| Compound | Space group | System | Functional | Remark | Result |
|---|---|---|---|---|---|
| low-density amorphous InGaZnO₄ (5.53 g/cm³) | - | O atom (bonded to 1 In, 1 Ga and 1 Zn; 2.74 Å from the defect) at an O vacancy holding two H (charge +2; as one H on metal and a hydroxyl; the missing O was bonded to 1 Ga and 2 Zn; nearest metals Ga at 2.1 Å, Zn at 2.2 Å, Zn at 2.5 Å, Zn at 3.3 Å and Ga at 3.9 Å) | r2SCAN | such values missed their lab check; a learned potential made the glass | C_Q(¹⁷O) 5.57 MHz; EFG asymmetry parameter η 0.60 |
| S + Os system (two neutral atoms in free space) | - | lowest-lying state found, measured from the free-atom dissociation limit | scalar-relativistic CCSD(T) | not checked against measurements; lacks spin-orbit coupling, which matters here | pair interaction energy at an interatomic distance of 1 Å 124.9 eV; pair interaction energy at an interatomic distance of 1.1 Å 76.78 eV; pair interaction energy at an interatomic distance of 1.2 Å 45.97 eV; pair interaction energy at an interatomic distance of 1.3 Å 26.62 eV; pair interaction energy at an interatomic distance of 1.4 Å 14.33 eV; pair interaction energy at an interatomic distance of 1.5 Å 6.549 eV |
| cyclo[CH(SiI2)CHCHCHCH] adsorbed on Si-terminated C54-TiSi2(111) | - | - | r2SCAN+rVV10//rev-vdW-DF2 | the same calculation in rev-vdW-DF2 missed its lab check | formation energy relative to HI(g), SiH₄(g), CH₄(g) and H₂(g) 3.97 eV |
| wurtzite-type GaN with scandium substituted on 25% of the cation sites | - | (0001) film, -1% biaxial strain, Ga₃₆Sc₁₂N₄₈ SQS cell, homogeneous polarization switching via the h-BN-like structure | LDA | not checked against measurements | ΔEsw (switching barrier) 438.7 meV per formula unit; reaction energy of polarization switching, E_final − E_initial, without dopant rearrangement 1.7 meV per formula unit |
| Mo + Cd system (two neutral atoms in free space) | - | energetically lowest electronic state obtained | scalar-relativistic r2SCAN | - | HOMO energy at 0.8 Å -3.16 eV; HOMO energy at 0.9 Å -3.57 eV; HOMO energy at 1 Å -3.98 eV; HOMO energy at 1.1 Å -4.19 eV; HOMO energy at 1.2 Å -4.09 eV; HOMO energy at 1.3 Å -3.67 eV |
| the gas-phase dissociation ZnCl(NC4H8) → ZnCl + NC4H8 | - | ligand: pyrrolidino | B2GP-PLYP-D3(BJ)//ωB97X-D3(BJ) | not checked against measurements | BDE at 0 K 2.84 eV |
| gas-phase dissociative electron attachment e⁻ + GaMe2(AsH3) → GaMe2⁻ + AsH3 | - | - | ωB97M-V//ωB97X-D3(BJ) | not checked against measurements | thermochemical threshold at 0 K -0.83 eV |
| non-crystalline In–Ga–Zn oxide with [In]:[Ga]:[Zn] = 2:2:1 | - | O atom (neighbours Ga at 1.90 Å (which has 4 O), In at 2.13 Å (4 O), Ga at 2.19 Å (5 O), In at 2.37 Å (6 O); 2.39 Å from the defect) at interstitial H (charge 0; as H on metal; nearest metals In at 2.3 Å, Ga at 2.3 Å, In at 2.4 Å, Ga at 2.4 Å and Ga at 2.9 Å) | LAK on r2SCAN geometries | a learned potential made the glass; this form is never the stable one in HSE06 | s-orbital spin population in the atom's PAW sphere 0.003 electrons; p component of the local spin magnetization in the PAW sphere 0.073 electrons |
| gas-phase dissociative electron attachment e⁻ + GaMe(NHMe) → GaMe + NHMe⁻ | - | - | r2SCAN-D4//ωB97X-D3(BJ) | not checked against measurements | thermochemical threshold at 0 K 1.60 eV |
| diamond cubic elemental silicon | - | Sn_Si-Siᵢ pair, charge +1, spin 1/2, about Cs symmetry, nucleus: Si with 5 Si at 2.34 to 2.45 Å, 2.44 Å from the atom with the most spin | r2SCAN on HSE06 geometries | this charge is never the stable one; the isotropic part lacks core polarization | ²⁹Si isotropic hyperfine coupling constant -47.0 MHz; ²⁹Si anisotropic HFCC A_aniso (A∥ = A_iso + 2A_aniso) -2.65 MHz |
| bare Co(0001) surface | - | O atom (in OH; bonded to H, and to 3 Co of the surface) of reacted MeSO3H (split into CH3O2S (on Co) and OH (on Co)), areal coverage of 1.19 per square nanometer | RPBE ΔSCF on r2SCAN+rVV10 geometries | its lab check passed, but had no case like this; other products may be lower | O 1s core-level binding energy relative to EF (calibrated against one experimental peak) 531.61 eV |
| fluorinated ZnO(101̄0) in the wurtzite structure, 11.9×10¹⁴ F/cm² | - | reaction Zn(CH3)* + F* → Zn vacancy + ZnF(CH3)(g) at a top Zn atom (originally bonded to 4 F and 1 O), 1.34 nm² surface cell | RPBE//r2SCAN+rVV10 | not checked against measurements; the surface is metastable, as it has a lower form | E_des of the etch product 0.72 eV |
| aqueous conversion of [Sn(H2O)5]²⁺ (roughly square pyramidal, singlet) to [Sn(H2O)4]²⁺ (seesaw, singlet) | - | equation balanced using liquid H2O | r2SCAN-D4/SMD//B3LYP-D4 with no outer waters | not checked against measurements | standard Gibbs energy change (ΔG°, 25 °C) 6.8 kJ mol⁻¹ |
| non-crystalline In–Ga–Zn oxide with [In]:[Ga]:[Zn] = 1:3:6 | - | O atom (bonded to 1 Ga and 2 Zn; 3.12 Å from the defect) at an O vacancy (charge 0; the missing O was bonded to 2 Ga and 2 Zn; nearest metals Ga at 1.4 Å, Ga at 1.6 Å, Zn at 2.1 Å, Zn at 2.5 Å and Zn at 3.3 Å) | HSE06 on r2SCAN geometries | such values missed their lab check; a learned potential made the glass | C_Q(¹⁷O) 5.71 MHz |
| HCl adsorbed on α-quartz SiO2(0001) with 9.7 geminal silanols per nm² | - | coverage 0.70 per nm², intact | RPA@PBEsol//r2SCAN+rVV10 | not checked against measurements | Ead (negative values indicate attraction to the surface) -0.11 eV |
| the gas-phase dissociative ionization e⁻ + GeF3Br → GeF3 + Br⁺ + 2 e⁻ | - | - | PBE0-D3(BJ)//ωB97X-D3(BJ) | not checked against measurements | thermochemical threshold at 0 K 15.11 eV |
| GaN(0001̄) with adsorbed H | - | reaction In(CH3)3(g) + H* → In(CH3)2* + CH4(g) (exchange with a surface group; the molecule's C atom bonds to the surface group's H atom, and the rest of the molecule stays on the surface) at a surface N atom, H on 3 of every 4 surface atoms, 1.05 nm² slab cell | RPBE//r2SCAN+rVV10 | not checked against measurements | forward reaction barrier from the adsorbed state 1.26 eV; energy of the transition state above the separated reactants 0.80 eV; backward barrier from the adsorbed products 1.21 eV |
| single C atom inserted into amorphous W₂N | - | in one cell, at the most stable site, with nearby atoms W 2.12, W 2.14, W 2.16, W 2.17, W 2.18, W 2.19 Å away, without zero-point energy | RPBE on rescaled r2SCAN geometries | not checked against measurements; a learned potential made the glass | solution energy at the most stable site (per atom, from diamond) -1.34 eV |
| Ga₅Ca₃ | Cmcm | structure optimized with r2SCAN, axes chosen so that c > b > a | r2SCAN + SOC | - | ballistic conductance per unit area across the (111) plane 0.308 ×10¹⁵ S/m² |
| attack of aqueous HF₂⁻ on SiGe beneath its native oxide (modeled by the Si(OSiH₃)(GeH₃)₂-GeH₃ cluster) with rupture of the Si–Ge bond | - | 3 additional explicit H₂O, etchant at 1 mol L⁻¹, associative reaction path | LC-ωPBE-D3(BJ)/SMD//B3LYP-D4 | this method missed its lab check; no saddle was found, so a constrained structure stands in for it | ΔG(isolated reactants → transition state 2) for cleavage of the Si–Ge bond at 25 °C 85.5 kJ mol⁻¹ |
| t-HfO₂ (101) slab in vacuum (P42/nmc, 6 cation layers) | - | indexed on a 3.6 × 3.6 × 5.2 Å cell, bare, doped with 1 La for Hf and 1 F for O per 45 Å² cell, dopants in the outermost cation layer | PBEsol on r2SCAN+rVV10 geometries | the same calculation in r2SCAN+rVV10 missed its lab check; the doped film is only metastable; the doped film is only metastable with the dopants in the middle | energy of segregation from the slab's innermost layers (negative when energetically favourable) -2.113 eV per La |
| the aqueous cleavage of the Si-O bond of Si(OSi(OH)3)F2-OSi(OH)3 (a cluster model of SiO2) by OH⁻ | - | 3 further explicit waters, etchant at 1 mol/L, associative path | PBE0-D3(BJ)/SMD//B3LYP-D4 | this method missed its lab check | Gibbs free energy barrier at 25 °C (largest rise from the reactants or any preceding minimum) 49.1 kJ mol⁻¹; log10 of the pseudo-first-order Eyring rate constant per bond in s⁻¹ at 25 °C and 1 mol/L etchant 4.2 |
| t-ZrO₂ (100) slab in vacuum (P42/nmc, 8 cation layers) | - | indexing cell 3.6 Å × 3.6 Å × 5.2 Å, NH₃ uptake of 1 per 37 Å² per side | PBEsol on r2SCAN+rVV10 geometries | not checked against measurements; it may have no barrier to the lower form; sensitive to the arrangement of H; only metastable | abs. face-to-face vacuum-level offset 0.89 eV |
| (Al, H) co-doped rutile TiO₂ (1 Ti-site Al and 1 interstitial H in 8 f.u.) | - | most stable configuration found, (101)-oriented film coherently strained on MoO₂, P1 symmetry, axes of the ideal rutile cell, monodomain, 0 K, fixed strain | PBEsol | the same calculation in r2SCAN+rVV10 missed its lab check; for one orientation of the dopants; the cell is polar, so this may be a frozen ferroelectric's response; undoped rutile TiO2 comes out much too soft | mean zero-frequency dielectric permittivity ε(0) 74.6; static εr perpendicular to the film surface 74.6; εs along a 49.1; static relative permittivity along the b axis 64.1; c-axis static dielectric constant 111 |
| non-crystalline In–Ga–Zn oxide with [In]:[Ga]:[Zn] = 5:1:6 | - | Zn atom (bonded to 4 O; 3.81 Å from the defect) at an O vacancy holding one H (charge -1; as H on metal; the missing O was bonded to 4 In; nearest metals In at 1.7 Å, In at 2.2 Å, In at 2.3 Å, In at 2.6 Å and In at 3.7 Å) | r2SCAN | not checked against measurements; a learned potential made the glass; it may ionize in a larger cell; metals trap two of the electrons, and in HSE06 such forms are almost never as stable as charge +1; without the cell's charged background, about 0.2 eV higher per unit of positive charge; with the core hole its sign may differ | Zn 1s binding energy shift in the initial-state approximation, relative to the Zn mean in the pristine film 0.33 eV; initial-state contribution to the Zn 1s binding energy shift, referenced to the same atom with no defect present 0.19 eV |
| extra Cu atom in organosilicate glass (SiCOH) with one methyl group to each Si | - | charge state +2, EF at midgap, averaged over the lowest-energy site of each cell | r2SCAN | not checked against measurements; the glass is a bond-switching model | dissolution energy relative to bulk Cu 5.75 eV; solution energy relative to a free Cu atom 1.86 eV |
| near-interface O vacancy with 2 N substituted for 2 O beside it, for amorphous HfO₂ on amorphous In₂O₃ | - | in the amorphous In₂O₃, 1.3 Å away from interface 1 | HISS | one site in one model; a metastable level in HSE06; the glass itself may hold the carrier; a nearby site is lower; a lower state of another sort isn't counted; the same calculation in HSE06 missed its lab check | defect level (+4/+3) above EV of a-In₂O₃ 2.35 eV |
| thermal ALD of Rh on Rh(211) using sequential pulses of CpRh(C2H4)2, O₂ and H₂ | - | doses: 10 Pa for 2 s then 100 Pa for 10 s then 100 Pa for 10 s, with 5 s purges | a mean-field microkinetic model on r2SCAN+rVV10//rev-vdW-DF2 (worse than guessing on published processes) | this model missed its lab check; every site acts as a step edge in the model; the precursor already loosens a ligand as it lands; the model has no sink for the precursor's carbon, so any that stays limits growth; saturation is unsure, as dense layers rebuild the surface; the slab's lower magnetic state isn't used; no growth of Rh, with solid C favoured; that may be false, as this functional puts deposition too far uphill | net number of Rh atoms deposited per unit area per cycle at 100 °C 0.00 atoms/nm² |
| fcc Rh(111)/bcc W(110)/fcc Rh(111) sandwich with 4 atomic layers of W | - | stack listed bottom to top, 6:5:6 surface unit cells, maximum strain 2.6%, twist between close-packed rows of successive crystals 19° then 19°, leads twinned | r2SCAN | an idealized interface | net Bader charge per unit area of the lower Rh -4.4 e/nm²; net charge per unit area of the W from Bader analysis 8.8 e/nm²; σ_Bader(Rh, top) -4.4 e/nm² |
| polar orthorhombic (Pca21) HfO2 with Ba on 6.25% of the cation sites and compensating vacancies on 3.12% of the O sites | - | stress-free, one quasi-random Hf30Ba2O62 cell, uniform polarization reversal with oxygen crossing the cation planes, through Pbcm | PBEsol | not checked against measurements | ΔEsw (switching barrier) 137.7 meV per formula unit; reaction energy of polarization switching, E_final − E_initial, without dopant rearrangement 0.0 meV per formula unit; Ps = ΔP/2 along the c axis 61.6 μC/cm² |
| Si:ZrO₂, tetragonal P42/nmc, 6.25% cation-site substitution with 3.12% O-site vacancies that are not charge-compensated | - | zero stress, one Zr₃₀Si₂O₆₂ special quasirandom structure (SQS) | r2SCAN | not checked against measurements | shortest edge length of the pseudo-cubic unit cell 5.069 Å; bpc (apc ≤ bpc ≤ cpc) 5.073 Å; max(apc, bpc, cpc) 5.201 Å |
| the gas-phase ligand exchange TiBr4 + SiH2Cl2 → TiHBr3 + SiHBrCl2 | - | - | CCSD(T)//ωB97X-D3(BJ) | not checked against measurements; part of the path wasn't followed, so the barrier may be higher; its basis overbinds saddles with such heavy atoms, so the barrier is probably too low | ΔH‡(298 K) from separated reactants on the singlet surface 111.0 kJ mol⁻¹ |